Q: What does r²SCAN give for Al₄Ga₃As₇ (space group I4̄m2, No. 119)?
A: The electron effective mass is 0.13 electron masses.

Q: What does PET-OMAD-S (machine-learned potential) give for MoHfTaC3 (space group Imm2) (remark: without LO-TO splitting)?
A: The highest zone-center phonon is 673 cm⁻¹.

Q: What does HSE12s give for LaFe2Al (space group R-3m) (remark: doubtful: the cell isn't fully relaxed)?
A: The theoretical band gap is 0.0 eV.

Q: What does r²SCAN give for Hg2ZnSeTe2 (space group Imm2)?
A: The formation energy is -0.3 eV per atom.

Q: What does r²SCAN give for Sc₄Sb₃S (space group Cmmm, No. 65) (in the Sc₄As₃S lattice)?
A: The lowest optical phonon at the zone centre (negative if imaginary) is 85.56 cm⁻¹.

Task: estimate the WC result for K3F2Cl (space group P-3m1).
Answer: lowest optical phonon at the zone centre (negative if imaginary) 84.15 cm⁻¹

Task: estimate the r²SCAN result for PtCoHf₂Ge₂ (space group P3m1, No. 156).
Answer: phonon-limited resistivity at 300 K 60 μΩ cm

Q: What does r²SCAN give for AuAg (space group P-6m2)?
A: The density of states within about 0.2 eV of the Fermi level is 0.227 states/eV per atom and the mean Fermi velocity is 12.75 10⁵ m/s.

Task: estimate the HSE03 result for cristobalite-type BPO₄ (under 12 GPa).
Answer: theoretical band gap 9.9 eV

Task: estimate the GGA-PBEsol result for InZnZrHf (space group P4mm, No. 99) (in the HfTiZnIn lattice).
Answer: density of states within about 0.2 eV of the Fermi level 0.742 states/eV per atom and mean Fermi velocity 3.370 10⁵ m/s

Q: What does r2SCAN+D3(BJ)-ATM give for Ag2Zn2AlInSe6 (space group P1)?
A: The electron effective mass is 0.12 electron masses.

Task: estimate the PET-MAD-S 1.6 (machine-learned potential) result for TiTaGe (space group Fmmm, No. 69).
Answer: volume 16 Å³ per atom